Task: estimate the r2SCAN result for PbAs2O6 (space group P-31m) (on the lattice of PbV2O6).
Answer: computed direct band gap 2.745 eV

Q: What does WC give for YHfPt2 (space group P4/mmm) (remark: doubtful)?
A: The DOS near EF (about ±0.2 eV) is 0.746 states/eV per atom.

Q: What does HSE12 give for Bi2Te3 (space group Fdd2) ((100) in-plane biaxial strain of +2%)?
A: The computed energy band gap is 0.81 eV.
Experimentally, unstrained Bi2Te3 (phase not stated) has a band gap of 0.13 eV (single crystal, 298 K, indirect, from absorption edge shape, optical transmission).

Q: What does PBEsol give for Si3Ge6C (space group R3m)?
A: The density ρ is 4.482 g/cm3, the average nearest-neighbor distance is 2.269 angstrom, the lattice parameter a is 3.816 angstrom, the cell parameter along the c axis is 46.89 angstrom and the first-shell ⟨d⟩ at the Si site is 2.311 angstrom.

Task: estimate the PBEsol result for Hf2WAl2Ga (space group C2/m) (+2.25% shear strain between [001] and [010]).
Answer: DOS near EF (about ±0.2 eV) 0.623 states/eV per atom, strain energy 2.312 meV atom⁻¹ and shear stress 1.914 GPa

Q: What does r2SCAN give for Zr2NbSi2 (space group P4/mbm) (-1.2% [110] uniaxial strain)?
A: The lattice parameter a is 6.848 angstrom, the cell parameter along the c axis is 3.762 angstrom, the density ρ is 6.241 g/cm3, the average nearest-neighbor distance is 2.584 angstrom, the min. Zr–1NN distance is 2.690 angstrom and the longest Zr–X distance (X = first-shell neighbor) is 2.814 angstrom.

Q: What does PBEsol give for Na2PdNiO4 (space group P2/m) (moments aligned ↑↑↓)?
A: The DOS near EF (about ±0.4 eV) is 0.396 states/eV per atom, the spin polarization near the Fermi level is 10.22 %, the highest spin moment of any atom is 1.422 μB and the energy relative to the FM-initialized state is 12.14 meV per Ni atom.

Q: What does RPA@PBEsol give for Hf2TiRu (space group P4/mmm) (remark: doubtful: it includes the strain energy of another functional's geometry)?
A: The E_form is -0.32 eV/atom.